Simulation summary

* Sc7Ru2Se2 [Imm2]: DFT (r2SCAN) magnetization M 0.0 Bohr magnetons per atom
* OsSrNa₂Cl₈ [P2/m, monoclinic]: r²SCAN+rVV10 magnetization M 0.0 Bohr magnetons per atom
* Sn₂PdAgF₁₁ [C2/m, monoclinic]: DFT (r2SCAN) magnetization M 0.0 Bohr magnetons per atom
* Mn₅Mo₂SiB₂ [P4/mbm, tetragonal]: DFT (r2SCAN) magnetization M 0.0 Bohr magnetons per atom
* Tc₂Ra₃O₉ [R-3m, rhombohedral]: DFT (r2SCAN) magnetization M 0.1 Bohr magnetons per atom
* Zn₂NiV [P4/mmm, tetragonal]: DFT (r2SCAN) magnetization M 0.0 Bohr magnetons per atom
* Ca2Cr2O7 [C2/m]: r²SCAN+U magnetization M 0.0 Bohr magnetons per atom
* MgTiNb [Cmme]: DFT (r2SCAN) magnetization M 0.0 Bohr magnetons per atom
* Rh₃MnZr₄ [P4/mmm, tetragonal]: DFT (r2SCAN) magnetization M 0.0 Bohr magnetons per atom
* Al₄Fe₂HfSc [Pm, monoclinic]: DFT (r2SCAN) magnetization M 0.0 Bohr magnetons per atom
* SnU₃Tl₃S₈ [R-3m, rhombohedral]: r²SCAN+rVV10 magnetization M 0.5 Bohr magnetons per atom
* UNa₂Se₃ [C2/m, monoclinic]: r²SCAN+rVV10 magnetization M 0.0 Bohr magnetons per atom
* Sc₄AuN₃ [P6₃/mmc, hexagonal]: DFT (r2SCAN) magnetization M 0.1 Bohr magnetons per atom
* AuFe₂La₅ [I4/mcm, tetragonal]: DFT (r2SCAN) magnetization M 0.0 Bohr magnetons per atom
* Ga₂InSr₅ [I4/mcm, tetragonal]: DFT (r2SCAN) magnetization M 0.0 Bohr magnetons per atom
* Fe₂LiOF₅ [Pc, monoclinic]: r²SCAN+U magnetization M 0.0 Bohr magnetons per atom
* KGdS₂O₈ [P-1, triclinic]: DFT (r2SCAN) magnetization M 0.6 Bohr magnetons per atom
* Cu₇Co [Fm-3m, cubic]: DFT (r2SCAN) magnetization M 0.0 Bohr magnetons per atom
* OsBr3Cl [Cc]: r²SCAN+rVV10 magnetization M 0.0 Bohr magnetons per atom
* CoMg₃La [P2₁/m, monoclinic]: DFT (r2SCAN) magnetization M 0.0 Bohr magnetons per atom
* OsSe₂Br₁₂ [C2/m, monoclinic]: r²SCAN+rVV10 magnetization M 0.0 Bohr magnetons per atom
* GaNi₁₅Si₄ [P4/mmm, tetragonal]: DFT (r2SCAN) magnetization M 0.1 Bohr magnetons per atom
* SnMn₂MoN [P4/mmm, tetragonal]: DFT (r2SCAN) magnetization M 0.0 Bohr magnetons per atom
* VHfSe₄ [P2/m, monoclinic]: r²SCAN+rVV10 magnetization M 0.2 Bohr magnetons per atom